Calculated properties

tetragonal scandium indium aluminum nitride (ScInAl<sub>2</sub>N<sub>4</sub>) (space group P-4m2) by rSCAN => formation energy from the elements -1.3 eV per atom
Pb2NH (space group P-3m1) by rVV10 => formation energy from the elements 0.5 eV per atom
tetragonal BaMg<sub>2</sub>CdGa intermetallic (space group I4mm) by PET-MAD-S 1.6 (machine-learned potential) => lowest optical phonon frequency at Γ (imaginary shown as negative) 72.25 cm-1
tetragonal scandium titanium platinum nitride (Sc<sub>2</sub>TiPtN) (space group P4/mmm) by PET-OMat-S (machine-learned potential) => lowest optical phonon frequency at Γ (imaginary shown as negative) 61.52 cm-1
tetragonal GaHCl (space group I4/mmm) by WC => formation energy from the elements -0.4 eV per atom
tetragonal TiPd<sub>3</sub> intermetallic (space group I4/mmm) by r2SCAN => bulk resistivity × MFP, basal plane 17.07 10⁻¹⁶ Ω m², product of resistivity and electron mean free path along the c direction 14.43 10⁻¹⁶ Ω m²
orthorhombic lithium silver sulfide (LiAgS) (space group Cmme) by r2SCAN+D3(BJ)-ATM => static dielectric constant 8
FeCo2Ga (space group Fm-3m) by CHGNet 0.3.0 (machine-learned potential) => lowest optical phonon frequency at Γ (imaginary shown as negative) 142.6 cm-1